amorphous indium-gallium oxide (2:1 In:Ga), O atom (bonded to 2 In and 2 Ga; 3.91 Å from the defect) at interstitial H (charge +1; as a hydroxyl; nearest metals Ga at 2.4 Å, Ga at 2.4 Å, Ga at 2.4 Å, In at 2.8 Å and In at 2.9 Å); HSE06 on r2SCAN geometries (remark: such values missed their lab check; a learned potential made the glass); nuclear quadrupole coupling constant C_Q of ¹⁷O: 3.26 MHz